LAK ΔSCF on r²SCAN geometries gives a Ga atom (neighbours O at 1.86, 1.87 and 1.98 Å; H at 1.54 Å; nearest metal Ga at 2.83 Å; 1.54 Å from the defect) at interstitial H (charge -1; as H on metal; nearest metals Ga at 1.5 Å, Ga at 3.3 Å, Zn at 3.3 Å, Ga at 3.3 Å and Ga at 3.4 Å) in gallium zinc oxide (amorphous, 2 Ga per 1 Zn) (remark: not checked against measurements; a learned potential made the glass; usually not the lowest form at this charge; includes a lasting rearrangement of the glass; without the cell's charged background, about 0.2 eV higher per unit of positive charge) a Ga 2p XPS binding energy shift vs. the mean over Ga atoms in the defect-free film of 0.02 eV.